formula	space group	case	method	remark	activation energy for W-vacancy-mediated diffusion at equilibrium under W-rich conditions, referenced to the most stable site [eV]	equilibrium activation energy for diffusion by the W vacancy mechanism, relative to its most stable site (C-rich limit) [eV]
WC	P-6m2	dissolved Pt, rich limits set by the pure elements or spontaneous vacancies, ignoring other compounds	r2SCAN	this method missed its lab check	9.65	9.19